First-principles data

carbon (space group Fd-3m); HSE06@PBE; theoretical band-gap energy: 5.27 eV [experimental value: band gap = 5.5 eV (diamond, 298 K)]
MnNi4 (space group I4/mmm), (110) surface, 6.9 Å film; vdW-DF (remark: doubtful); theoretical band-gap energy: 0.00 eV
HfTiTa4Nb2C8 (space group P-1); PW91; theoretical band-gap energy: 0.00 eV
germanium disulfide (space group P42/nmc), ultrathin sheet, 4L; DFT (LDA); theoretical band-gap energy: 1.14 eV [experimental value: bulk GeS2 (amorphous): optical gap = 3.2 eV (298 K, approximate)]